clean Ru(0001) surface, surface Ru atom (bonded to 9 Ru, and to 2 C of the adsorbate; 0.1 Å above the adsorbate-free surface's top heavy atom) beside the adsorbed product of the step Cu(acac)2 → Cu(acac)* + acac*, surface concentration Γ = 0.99 nm⁻² by r2SCAN+rVV10 (remark: the product may have lower forms) → shortest bond length Ru-Ru 2.64 Å, longest bond length Ru-Ru 2.76 Å, shortest bond length Ru-C (to the adsorbate) 2.24 Å, longest bond length Ru-C (to the adsorbate) 2.38 Å